First-principles data

Rh_W defect in a free-standing 2H-WSe2 monolayer / rev-vdW-DF2 / most stable charge with Fermi level in mid gap: 0.00 e